Relaxed structures from a DFT study of these cases:
- N on Si's site with added H near the interface of SiO2 on Si0.75Ge0.25(001) strained to Si
- N on Si's site near the interface of SiO2 on Si0.75Ge0.25(001) strained to Si

They can include metastable forms and reference structures, such as a clean host or a free molecule. Learned potentials proposed many of the starting structures, and made any amorphous part.

A periodic cell (Ge20H6NO69Si112, charge +1), relaxed in r2SCAN:
208
Lattice="10.8886 0 0 0 10.8886 0 0.5327 0.1803 30.2467" pbc="T T T"
O 2.797 8.21 0.17
O 8.31 2.722 0.263
Si 4.389 4.118 0.628
Si 1.641 7.109 0.6
Si 3.927 9.328 0.632
Si 1.272 1.287 0.708
Si 7.235 1.572 0.763
Si 9.43 3.793 0.838
Si 7.436 7.391 0.768
Si 9.13 9.116 0.751
Si 2.798 5.421 1.85
Si 2.814 0.052 1.979
Si 8.305 5.539 1.98
Si 0.075 8.211 1.98
Si 5.564 8.214 1.957
Si 5.662 2.778 2.06
Si 8.273 10.86 2.106
Si 10.921 2.615 2.18
Si 4.192 1.42 3.34
Si 1.481 4.083 3.325
Si 4.18 6.787 3.266
Si 1.448 9.568 3.349
Si 6.977 4.166 3.402
Si 9.671 6.827 3.401
Si 6.828 9.569 3.421
Si 9.59 1.296 3.524
Si 2.85 2.777 4.732
Si 2.844 8.184 4.666
Si 8.263 8.214 4.744
Ge 5.483 0.038 4.808
Si 8.287 2.773 4.792
Ge 0.117 5.421 4.773
Ge 5.51 5.463 4.755
Ge 0.098 10.836 4.85
Ge 1.508 6.847 6.144
Ge 1.485 1.409 6.168
Ge 6.904 1.433 6.189
Si 4.17 4.101 6.175
Si 9.635 4.075 6.197
Ge 6.897 6.864 6.172
Si 4.119 9.518 6.154
Si 9.578 9.517 6.218
Si 8.273 5.453 7.534
Si 10.971 8.172 7.542
Si 8.26 0.044 7.588
Si 10.982 2.737 7.588
Si 5.527 2.779 7.572
Si 2.844 5.465 7.566
Si 5.484 8.215 7.567
Si 2.808 10.887 7.553
Si 4.153 1.4 8.882
Si 1.493 4.078 8.911
Si 6.924 4.117 8.921
Si 9.614 6.818 8.894
Si 1.43 9.528 8.907
Si 6.871 9.565 8.908
Si 9.595 1.424 8.988
Si 4.135 6.857 8.973
Si 8.245 8.188 10.227
Si 2.861 2.748 10.299
Ge 10.981 5.422 10.27
Ge 5.546 5.465 10.315
Ge 5.484 10.938 10.291
Ge 10.946 10.856 10.326
Si 8.275 2.85 10.381
Si 2.738 8.213 10.356
Ge 1.493 1.365 11.683
Ge 6.854 1.463 11.71
Si 4.199 4.094 11.71
Ge 6.964 6.847 11.725
Si 9.541 9.462 11.684
Si 4.112 9.58 11.69
Si 9.651 4.21 11.812
Ge 1.359 6.798 11.791
Si 11.003 2.72 13.044
Si 5.512 8.251 12.989
Si 8.174 10.856 12.977
Si 2.889 5.46 13.082
Si 2.778 10.864 13.147
Si 5.565 2.86 13.184
Si 10.614 7.973 13.181
Si 8.463 5.746 13.262
N 9.347 7.084 14.196
Si 9.59 1.285 14.25
Si 1.309 9.313 14.336
Si 1.555 4.03 14.366
Si 4.264 6.885 14.391
Si 6.864 9.518 14.399
Si 4.16 1.431 14.541
Si 7.074 4.238 14.536
Si 8.436 8.102 15.471
Si 10.911 10.757 15.568
Si 8.377 2.633 15.728
Si 2.796 8.139 15.724
Ge 5.79 5.762 15.867
Ge 5.551 10.91 15.892
Si 3.039 2.985 15.988
Ge 0.391 5.196 15.996
O 1.101 0.895 16.256
Si 9.466 9.643 16.971
Si 7.305 1.08 17.134
Si 10.062 3.527 17.082
Si 4.271 4.588 17.12
Si 3.982 9.58 17.105
Si 1.924 6.574 17.222
Ge 7.11 7.188 17.388
Si 0.857 1.942 17.467
O 2.355 2.579 17.474
O 8.31 10.708 17.488
O 3.128 5.599 17.754
H 3.075 10.467 17.887
O 5.092 3.84 18.3
O 9.992 8.849 18.303
O 6.917 1.916 18.485
H 9.701 3.879 18.462
O 1.173 7.205 18.505
Si 5.472 8.558 18.551
O 0.343 1.123 18.756
Si 6.4 3.331 19.098
O 7.589 4.441 19.083
O 9.659 6.346 19.183
Si 10.652 7.637 19.167
Si 8.064 5.986 19.348
O 5.998 9.88 19.391
O 4.93 7.498 19.694
Si 10.958 1.23 20.354
O 5.92 3.093 20.602
O 11.007 8.163 20.646
O 9.368 1.205 20.712
O 0.74 2.611 20.816
O 7.784 6.279 20.931
Si 5.672 10.427 20.894
O 4.668 0.8 20.957
O 0.723 10.779 20.992
O 3.317 3.004 21.193
Si 4.643 7.656 21.297
Si 4.758 2.346 21.444
O 7.055 10.933 21.528
O 1.631 4.979 21.585
O 3.111 7.241 21.61
Si 10.925 9.451 21.624
Si 1.832 3.362 21.741
O 4.967 9.199 21.689
Si 8.605 0.289 21.832
O 9.347 9.74 21.86
O 5.582 6.687 22.17
Si 7.067 6.098 22.388
Si 2.388 6.087 22.493
O 7.009 4.547 22.864
O 5.238 2.519 22.98
O 0.767 9.168 23.02
O 1.557 2.816 23.232
O 8.735 1.001 23.265
O 3.515 5.262 23.312
O 1.41 6.725 23.599
O 7.775 6.96 23.562
Si 6.216 3.501 23.831
H 1.968 3.234 23.996
Si 0.699 8.05 24.183
O 10.075 7.677 24.524
Si 8.099 1.219 24.729
O 7.212 2.572 24.694
O 5.338 4.359 24.886
Si 3.926 5.132 24.863
Si 8.606 7.205 24.932
O 7.201 10.807 25.138
O 2.736 4.237 25.519
O 4.056 6.585 25.544
O 1.406 8.611 25.503
O 9.335 1.438 25.746
O 8.685 5.803 25.755
O 7.977 8.376 25.872
O 5.455 8.83 25.938
Si 6.898 9.56 26.139
H 2.831 10.614 26.111
O 0.759 2.713 26.375
Si 4.557 7.667 26.643
Si 2.158 9.438 26.672
Si 2.037 3.591 26.829
Si 10.165 2.243 26.868
O 9.354 3.608 27.224
Si 8.963 5.187 27.228
O 3.269 8.408 27.294
O 3.123 2.64 27.55
O 6.929 10.188 27.644
O 5.305 4.158 27.653
O 1.634 4.795 27.823
O 5.418 6.839 27.75
O 1.086 9.938 27.783
O 10.185 6.038 27.905
O 5.365 1.45 27.972
O 10.369 1.198 28.098
O 7.615 5.362 28.096
Si 4.569 2.831 28.241
Si 6.027 5.454 28.334
Si 6.154 0.237 28.714
Si 0.575 5.548 28.779
Si 11.027 10.771 28.796
O 9.908 9.768 29.423
O 1.366 6.756 29.511
O 5.106 10.201 29.541
H 7.678 7.339 29.582
O 7.216 0.946 29.703
O 4.407 3.129 29.831
O 10.899 4.485 29.853
O 5.745 5.382 29.94
H 2.329 2.427 29.979
O 0.972 0.343 30.102

A periodic cell (Ge20H6NO69Si112, net moment 1 μB), relaxed in r2SCAN:
208
Lattice="10.8886 0 0 0 10.8886 0 0.5327 0.1803 30.2467" pbc="T T T"
O 2.795 8.212 0.167
O 8.307 2.725 0.26
Si 4.388 4.119 0.636
Si 1.64 7.111 0.606
Si 3.925 9.33 0.636
Si 1.272 1.294 0.716
Si 7.233 1.575 0.768
Si 9.425 3.796 0.844
Si 7.436 7.397 0.774
Si 9.131 9.121 0.758
Si 2.796 5.423 1.853
Si 2.813 0.056 1.981
Si 8.304 5.543 1.983
Si 0.076 8.213 1.983
Si 5.562 8.218 1.96
Si 5.662 2.78 2.063
Si 8.271 10.864 2.108
Si 10.914 2.618 2.185
Si 4.191 1.424 3.345
Si 1.477 4.086 3.331
Si 4.179 6.79 3.272
Si 6.976 4.17 3.408
Si 9.669 6.831 3.405
Si 1.447 9.571 3.354
Si 6.826 9.573 3.426
Si 9.587 1.298 3.533
Si 2.848 2.781 4.735
Si 2.842 8.188 4.668
Si 8.26 8.218 4.746
Ge 5.482 0.042 4.812
Si 8.286 2.778 4.795
Ge 0.114 5.427 4.778
Ge 5.508 5.465 4.759
Ge 0.097 10.839 4.855
Ge 1.484 1.414 6.174
Ge 6.901 1.44 6.195
Si 4.165 4.105 6.18
Si 9.632 4.081 6.204
Ge 1.504 6.855 6.151
Ge 6.895 6.868 6.178
Si 4.116 9.521 6.159
Si 9.574 9.52 6.224
Si 8.268 5.459 7.54
Si 10.966 8.179 7.549
Si 8.259 0.052 7.59
Si 10.981 2.744 7.589
Si 5.522 2.783 7.576
Si 2.839 5.47 7.568
Si 5.481 8.219 7.57
Si 2.808 10.891 7.557
Si 4.154 1.402 8.89
Si 1.493 4.081 8.918
Si 6.917 4.121 8.929
Si 9.614 6.819 8.901
Si 1.428 9.537 8.915
Si 6.87 9.57 8.908
Si 9.596 1.434 8.99
Si 4.129 6.862 8.976
Si 8.244 8.196 10.225
Si 2.86 2.75 10.305
Ge 10.979 5.422 10.275
Ge 5.533 5.465 10.319
Ge 5.486 10.94 10.298
Ge 10.951 10.877 10.331
Si 8.275 2.855 10.382
Si 2.734 8.216 10.358
Ge 1.488 1.389 11.707
Ge 6.855 1.471 11.716
Si 4.186 4.099 11.727
Ge 6.943 6.862 11.714
Si 9.539 9.484 11.672
Si 4.101 9.59 11.693
Si 9.645 4.217 11.822
Ge 1.354 6.801 11.798
Si 5.5 8.259 12.987
Si 8.183 10.869 12.983
Si 11.014 2.761 13.074
Si 2.863 5.451 13.104
Si 5.561 2.859 13.19
Si 8.443 5.764 13.243
Si 10.605 7.99 13.16
Si 2.775 10.872 13.156
N 9.303 7.129 14.135
Si 9.603 1.298 14.256
Si 1.311 9.304 14.335
Si 4.255 6.887 14.386
Si 6.867 9.518 14.392
Si 1.546 4.052 14.452
Si 7.083 4.237 14.535
Si 4.176 1.42 14.56
Si 8.432 8.103 15.449
Si 10.92 10.752 15.565
Si 8.396 2.643 15.739
Si 2.78 8.115 15.735
Ge 5.781 5.753 15.855
Ge 5.566 10.893 15.89
Si 3.044 2.965 15.971
Ge 11.152 5.321 15.967
O 1.132 0.848 16.277
Si 9.47 9.632 16.955
Si 7.321 1.073 17.125
Si 10.109 3.523 17.07
Si 4.267 4.568 17.105
Si 3.987 9.561 17.093
Si 1.894 6.516 17.213
Ge 7.116 7.172 17.371
Si 0.866 1.929 17.458
O 2.365 2.567 17.469
O 8.327 10.703 17.494
O 3.133 5.58 17.749
H 3.106 10.454 17.898
O 5.104 3.839 18.293
O 10.007 8.828 18.282
O 6.92 1.901 18.482
H 9.714 3.83 18.456
O 1.197 7.18 18.524
Si 5.479 8.539 18.535
O 0.381 1.107 18.766
Si 6.408 3.321 19.084
O 7.601 4.427 19.091
O 9.667 6.337 19.195
Si 10.668 7.621 19.153
Si 8.072 5.977 19.332
O 6.005 9.861 19.386
O 4.936 7.488 19.693
Si 10.967 1.222 20.347
O 5.923 3.085 20.592
O 11.009 8.162 20.637
O 9.373 1.191 20.703
O 0.731 2.604 20.835
O 7.781 6.276 20.921
Si 5.676 10.416 20.881
O 4.673 0.79 20.952
O 0.727 10.778 21.011
O 3.318 2.992 21.192
Si 4.647 7.651 21.29
Si 4.764 2.338 21.43
O 7.057 10.924 21.524
O 1.636 4.971 21.589
O 3.115 7.238 21.615
Si 10.926 9.442 21.618
Si 1.835 3.353 21.741
O 4.971 9.193 21.688
Si 8.608 0.281 21.821
O 9.349 9.732 21.866
O 5.582 6.684 22.175
Si 7.069 6.095 22.374
Si 2.393 6.081 22.491
O 7.012 4.545 22.86
O 5.241 2.514 22.971
O 0.768 9.155 23.017
O 1.571 2.816 23.241
O 8.736 0.997 23.255
O 3.519 5.257 23.313
O 1.414 6.714 23.602
O 7.778 6.953 23.557
Si 6.218 3.496 23.819
H 1.993 3.241 23.995
Si 0.701 8.041 24.179
O 10.076 7.67 24.526
Si 8.103 1.217 24.718
O 7.214 2.567 24.687
O 5.341 4.349 24.882
Si 3.933 5.129 24.861
Si 8.605 7.201 24.926
O 7.207 10.806 25.137
O 2.742 4.24 25.526
O 4.067 6.582 25.542
O 1.405 8.604 25.501
O 9.341 1.441 25.734
O 8.684 5.801 25.755
O 7.976 8.373 25.867
O 5.456 8.832 25.941
Si 6.901 9.56 26.139
H 2.829 10.607 26.109
O 0.762 2.715 26.374
Si 4.561 7.665 26.643
Si 2.156 9.431 26.669
Si 2.038 3.594 26.832
Si 10.166 2.242 26.862
O 9.354 3.606 27.219
Si 8.963 5.185 27.227
O 3.269 8.402 27.29
O 3.123 2.641 27.553
O 6.931 10.191 27.643
O 5.303 4.159 27.652
O 1.631 4.796 27.824
O 5.421 6.839 27.751
O 1.084 9.934 27.78
O 10.184 6.036 27.904
O 5.364 1.45 27.971
O 10.368 1.193 28.088
O 7.614 5.358 28.094
Si 4.57 2.831 28.245
Si 6.027 5.452 28.337
Si 6.154 0.238 28.717
Si 0.573 5.548 28.785
Si 11.03 10.771 28.796
O 9.911 9.772 29.426
O 1.365 6.756 29.513
O 5.105 10.2 29.539
H 7.68 7.345 29.586
O 7.215 0.949 29.703
O 4.411 3.129 29.833
O 10.894 4.484 29.853
O 5.744 5.382 29.94
H 2.329 2.441 29.994
O 0.982 0.355 30.089

A periodic cell (Ge20H6NO69Si112, charge -1), relaxed in r2SCAN:
208
Lattice="10.8886 0 0 0 10.8886 0 0.5327 0.1803 30.2467" pbc="T T T"
O 2.845 8.215 0.151
O 8.353 2.733 0.258
Si 4.434 4.13 0.642
Si 1.686 7.119 0.599
Si 3.965 9.336 0.642
Si 1.31 1.303 0.716
Si 7.278 1.583 0.769
Si 7.488 7.398 0.782
Si 9.177 9.124 0.765
Si 9.466 3.802 0.857
Si 2.844 5.434 1.85
Si 2.855 0.061 1.98
Si 8.359 5.55 1.998
Si 0.134 8.225 1.975
Si 5.613 8.226 1.959
Si 5.714 2.79 2.062
Si 8.323 10.873 2.105
Si 0.076 2.628 2.19
Si 4.246 1.429 3.338
Si 1.534 4.096 3.33
Si 4.235 6.795 3.271
Si 7.029 4.171 3.414
Si 9.745 6.842 3.401
Si 1.502 9.574 3.358
Si 6.886 9.578 3.425
Si 9.641 1.302 3.535
Si 2.913 2.792 4.727
Si 2.905 8.195 4.669
Si 8.34 8.227 4.735
Ge 5.547 0.055 4.806
Si 8.344 2.783 4.799
Ge 0.188 5.445 4.782
Ge 5.569 5.473 4.761
Ge 0.157 10.846 4.855
Si 4.194 9.525 6.149
Ge 1.551 1.426 6.159
Ge 6.966 1.444 6.205
Si 4.23 4.108 6.182
Si 9.696 4.098 6.189
Ge 1.587 6.862 6.167
Ge 6.993 6.865 6.155
Si 9.645 9.525 6.23
Si 8.339 5.456 7.547
Si 5.598 8.225 7.529
Si 2.884 10.905 7.532
Si 8.335 0.061 7.598
Si 0.163 2.77 7.561
Si 5.59 2.794 7.585
Si 2.935 5.48 7.588
Si 0.148 8.18 7.556
Si 4.218 1.407 8.886
Si 1.548 4.096 8.91
Si 9.683 6.814 8.91
Si 4.309 6.861 8.946
Si 1.519 9.554 8.887
Si 6.953 9.563 8.913
Si 9.674 1.474 8.965
Si 6.99 4.118 8.954
Si 2.918 8.234 10.245
Si 8.332 8.2 10.244
Si 2.915 2.766 10.286
Ge 11.052 5.432 10.296
Ge 5.563 10.944 10.285
Ge 11.025 10.915 10.272
Si 8.352 2.857 10.407
Ge 5.673 5.481 10.393
Ge 1.561 6.879 11.63
Si 9.694 9.492 11.614
Ge 1.557 1.394 11.682
Ge 6.933 1.429 11.736
Si 4.24 4.091 11.723
Si 4.193 9.594 11.683
Ge 7.126 6.867 11.839
Si 9.697 4.236 11.863
Si 10.801 7.935 12.943
Si 11.032 2.722 13.044
Si 5.559 8.231 12.996
Si 8.261 10.771 12.971
Si 2.875 5.46 13.051
Si 2.82 10.863 13.131
Si 5.568 2.803 13.181
Si 8.577 5.699 13.467
Si 9.598 1.276 14.238
Si 1.309 9.331 14.202
Si 1.429 4.147 14.4
Si 4.241 6.887 14.366
Si 6.991 9.375 14.426
Si 4.172 1.392 14.519
Si 7.016 4.181 14.506
N 9.16 6.376 15.067
Si 10.865 10.682 15.526
Si 2.73 8.156 15.649
Si 8.326 2.596 15.692
Ge 10.777 5.475 15.795
Si 8.392 7.846 15.751
Ge 5.581 10.821 15.836
Si 2.957 2.966 15.89
Ge 5.713 5.72 15.852
O 1.033 0.779 16.312
Si 10.013 3.551 16.981
Si 4.123 4.574 17.039
Si 9.408 9.586 16.996
Si 7.265 1.054 17.096
Si 1.691 6.585 17.053
Si 3.923 9.576 17.052
Si 0.776 1.948 17.4
O 2.282 2.564 17.395
O 2.852 5.523 17.539
Ge 6.898 7.154 17.495
O 8.289 10.707 17.511
H 3.055 10.548 17.773
O 4.942 3.922 18.306
O 6.769 1.935 18.4
H 9.608 3.849 18.371
O 1.066 7.175 18.441
O 9.968 8.921 18.4
Si 5.302 8.538 18.582
O 11.175 1.21 18.759
Si 6.262 3.341 19.041
O 7.483 4.419 19.117
O 9.541 6.362 19.163
Si 10.58 7.62 19.155
Si 7.949 5.976 19.344
O 5.887 9.829 19.45
O 4.708 7.513 19.741
Si 10.882 1.207 20.336
O 5.797 3.05 20.554
O 9.289 1.143 20.694
O 10.975 8.084 20.659
O 0.624 2.559 20.933
O 7.724 6.277 20.949
Si 5.599 10.377 20.947
O 0.655 10.735 20.939
O 4.595 0.749 21.029
O 3.219 2.944 21.238
Si 4.532 7.638 21.347
Si 4.679 2.312 21.443
O 1.55 4.935 21.645
Si 10.888 9.402 21.59
O 6.997 10.871 21.574
O 3.007 7.238 21.714
Si 8.556 0.23 21.826
Si 1.746 3.314 21.802
O 4.907 9.16 21.779
O 9.312 9.687 21.867
O 5.493 6.636 22.172
Si 6.993 6.081 22.381
Si 2.299 6.049 22.547
O 6.973 4.522 22.846
O 5.189 2.51 22.974
O 0.763 9.14 22.985
O 8.722 0.957 23.256
O 1.509 2.803 23.317
O 3.45 5.231 23.342
O 7.672 6.935 23.587
O 1.316 6.674 23.664
Si 6.185 3.478 23.809
H 1.966 3.231 24.048
Si 0.637 8.05 24.165
O 9.986 7.746 24.456
Si 8.093 1.205 24.713
O 7.188 2.545 24.667
O 5.328 4.345 24.878
Si 3.918 5.119 24.872
Si 8.557 7.204 24.915
O 7.205 10.793 25.148
O 4.066 6.58 25.535
O 1.323 8.607 25.502
O 2.747 4.222 25.555
O 9.332 1.46 25.725
O 8.731 5.807 25.734
O 7.932 8.344 25.895
O 5.427 8.853 25.959
H 2.813 10.579 26.044
Si 6.885 9.557 26.155
O 0.767 2.704 26.405
Si 4.538 7.668 26.641
Si 2.124 9.43 26.64
Si 10.158 2.247 26.865
Si 2.046 3.581 26.862
O 9.356 3.619 27.215
Si 8.982 5.202 27.217
O 3.227 8.391 27.263
O 3.138 2.634 27.58
O 5.311 4.17 27.647
O 6.945 10.193 27.652
O 1.649 4.798 27.835
O 5.398 6.848 27.753
O 1.089 9.973 27.761
O 10.204 6.041 27.906
O 5.396 1.464 27.969
O 10.34 1.195 28.089
O 7.617 5.395 28.052
Si 4.593 2.837 28.253
Si 6.033 5.467 28.328
Si 6.183 0.253 28.725
Si 0.594 5.56 28.793
Si 11.037 10.79 28.796
O 9.941 9.771 29.427
O 1.395 6.769 29.508
O 5.131 10.22 29.543
H 7.743 7.338 29.592
O 7.253 0.965 29.697
O 4.454 3.137 29.839
O 10.922 4.495 29.857
O 5.782 5.389 29.931
H 2.374 2.448 29.997
O 1.001 0.387 30.073

A periodic cell (Ge20H6NO69Si112, charge -1), relaxed in r2SCAN:
208
Lattice="10.8886 0 0 0 10.8886 0 0.5327 0.1803 30.2467" pbc="T T T"
O 2.804 8.169 0.166
O 8.315 2.674 0.253
Si 4.403 4.09 0.638
Si 1.653 7.07 0.624
Si 3.929 9.29 0.641
Si 1.281 1.255 0.723
Si 7.236 1.534 0.778
Si 9.432 3.743 0.843
Si 7.447 7.352 0.768
Si 9.138 9.08 0.759
Si 2.81 5.381 1.863
Si 8.309 5.489 1.97
Si 0.081 8.167 1.991
Si 5.571 8.171 1.953
Si 2.815 10.895 1.986
Si 5.666 2.737 2.066
Si 8.275 10.816 2.113
Si 10.919 2.57 2.188
Si 4.199 1.369 3.346
Si 1.486 4.032 3.332
Si 4.194 6.745 3.277
Si 6.987 4.12 3.41
Si 9.675 6.761 3.397
Si 1.457 9.522 3.363
Si 6.835 9.514 3.427
Si 9.598 1.244 3.537
Si 2.851 2.719 4.733
Si 2.852 8.135 4.675
Si 8.267 8.14 4.735
Si 8.292 2.72 4.798
Ge 0.116 5.361 4.782
Ge 5.519 5.412 4.762
Ge 5.486 10.868 4.811
Ge 0.104 10.784 4.863
Ge 1.506 6.798 6.143
Ge 1.494 1.357 6.185
Ge 6.914 1.367 6.191
Si 4.166 4.045 6.169
Si 9.639 4.006 6.216
Ge 6.907 6.804 6.188
Si 9.591 9.426 6.203
Si 4.128 9.461 6.173
Si 8.284 5.393 7.549
Si 5.521 2.715 7.554
Si 10.981 2.661 7.614
Si 2.833 5.408 7.551
Si 5.491 8.149 7.586
Si 10.982 8.112 7.559
Si 2.812 10.827 7.569
Si 8.27 10.825 7.553
Si 4.161 1.345 8.888
Si 1.483 4.044 8.918
Si 6.917 4.035 8.903
Si 9.633 6.755 8.916
Si 1.446 9.467 8.941
Si 6.899 9.493 8.922
Si 9.608 1.26 8.963
Si 4.115 6.789 8.965
Si 2.851 2.704 10.281
Si 8.268 2.675 10.273
Ge 5.529 5.397 10.278
Ge 10.975 5.363 10.315
Si 8.267 8.117 10.259
Ge 5.498 10.872 10.284
Si 2.753 8.149 10.387
Ge 10.954 10.745 10.403
Ge 1.506 1.346 11.7
Ge 6.854 1.39 11.713
Si 4.188 4.04 11.696
Si 9.569 4.013 11.672
Ge 6.962 6.728 11.682
Si 4.158 9.528 11.713
Ge 1.35 6.773 11.85
Si 9.562 9.319 11.803
Si 11.001 2.733 13.028
Si 5.603 8.197 12.984
Si 8.213 10.812 12.985
Si 2.911 5.436 13.072
Si 8.493 5.532 13.057
Si 2.846 10.884 13.141
Si 5.535 2.797 13.171
Si 10.716 7.912 13.406
Si 9.602 1.28 14.242
Si 1.398 9.438 14.33
Si 1.461 4.16 14.388
Si 7.047 4.204 14.378
Si 4.285 6.895 14.372
Si 7.019 9.408 14.425
Si 4.174 1.423 14.562
N 10.093 7.338 15.027
Si 8.367 2.7 15.637
Si 10.948 10.824 15.611
Ge 11.018 5.724 15.727
Si 2.858 8.229 15.689
Si 8.659 8.159 15.734
Ge 5.832 5.744 15.801
Si 2.985 3.054 15.936
Ge 5.67 10.891 15.854
O 1.04 1.08 16.264
Si 10.018 3.834 16.845
Si 7.335 1.203 17.116
Si 4.231 4.662 17.051
Si 1.849 6.68 17.106
Si 4.074 9.613 17.086
Si 9.488 9.819 17.118
Si 0.754 2.209 17.392
Ge 7.138 7.171 17.383
O 2.285 2.762 17.462
O 3.035 5.662 17.609
O 8.393 10.941 17.64
H 3.18 10.532 17.851
H 9.561 4.148 18.209
O 5.019 4.029 18.337
O 6.801 2.046 18.417
O 1.156 7.29 18.454
Si 5.524 8.571 18.544
O 10.025 9.037 18.474
O 11.073 1.415 18.695
Si 6.324 3.443 19.08
O 7.56 4.497 19.17
O 9.654 6.457 19.228
Si 10.676 7.726 19.183
Si 8.063 6.047 19.362
O 6.05 9.881 19.424
O 4.971 7.516 19.703
Si 10.866 1.347 20.291
O 5.839 3.141 20.581
O 9.292 1.285 20.721
O 11.092 8.189 20.683
O 4.645 0.812 20.942
O 0.65 2.682 20.873
Si 5.665 10.447 20.896
O 0.659 10.865 20.859
O 7.794 6.341 20.962
O 3.248 2.99 21.224
Si 4.659 7.679 21.29
Si 4.711 2.362 21.421
O 1.608 5.024 21.585
O 3.124 7.267 21.589
Si 10.927 9.535 21.557
O 7.017 10.977 21.588
O 4.96 9.223 21.702
Si 8.58 0.321 21.822
Si 1.777 3.404 21.761
O 9.337 9.78 21.786
O 5.575 6.714 22.203
Si 7.065 6.124 22.393
Si 2.367 6.144 22.47
O 7.001 4.566 22.862
O 5.208 2.536 22.959
O 0.751 9.32 22.989
O 8.751 0.976 23.285
O 1.498 2.899 23.269
O 3.464 5.307 23.323
O 1.382 6.836 23.539
O 7.774 6.966 23.587
Si 6.195 3.509 23.802
H 1.955 3.305 24.013
Si 0.692 8.172 24.122
O 10.068 7.8 24.493
Si 8.08 1.218 24.725
O 7.187 2.567 24.664
O 5.316 4.365 24.862
Si 3.905 5.14 24.857
Si 8.634 7.244 24.927
O 7.179 10.808 25.147
O 1.43 8.701 25.442
O 2.726 4.23 25.52
O 4.038 6.581 25.561
O 8.784 5.843 25.745
O 9.301 1.451 25.76
O 7.974 8.379 25.889
O 5.446 8.819 25.953
Si 6.888 9.557 26.148
H 2.861 10.658 26.164
O 0.753 2.689 26.379
Si 4.536 7.664 26.657
Si 2.157 9.472 26.662
Si 2.028 3.576 26.827
Si 10.151 2.242 26.875
O 9.362 3.624 27.218
Si 8.98 5.206 27.222
O 3.242 8.413 27.284
O 3.12 2.63 27.545
O 5.3 4.143 27.642
O 6.922 10.179 27.651
O 1.615 4.782 27.81
O 5.378 6.829 27.772
O 1.055 9.943 27.754
O 5.355 1.432 27.972
O 7.595 5.381 28.027
O 10.179 6.038 27.955
O 10.345 1.192 28.102
Si 4.566 2.817 28.24
Si 6.016 5.441 28.328
Si 6.14 0.219 28.727
Si 0.575 5.517 28.805
Si 11.014 10.763 28.797
O 9.909 9.751 29.426
O 1.38 6.712 29.531
O 5.09 10.174 29.537
H 7.696 7.308 29.577
O 7.204 0.922 29.709
O 4.41 3.116 29.824
O 10.908 4.426 29.85
O 5.77 5.344 29.934
H 2.35 2.401 30.007
O 0.986 0.332 30.079
